First-principles data

With HSE06, we obtain for a Si dangling bond (backed by three O) near the interface of SiO2 on Si(001) (model 4) (3.8 Å into the amorphous SiO2 from interface 1, total charge +1, reaction: Si-H + H on an anion → bare Si + H2) (remark: one path at one site in one model; the bonds that change differ from those named; the reactants have a lower arrangement; this method missed its lab check) an energy of the initial state with respect to a lone neutral dangling bond, a free H₂ molecule and a hole at the Si VBM of -0.98 eV.